DFT results

Within SevenNet-0 (machine-learned potential), Nb12TiTa2 (I4/m) is found to have an enthalpy of formation of 0.00 eV/atom.
Within PBEsol, ScTi3AsP (Amm2) is found to have an enthalpy of formation of -1.06 eV/atom.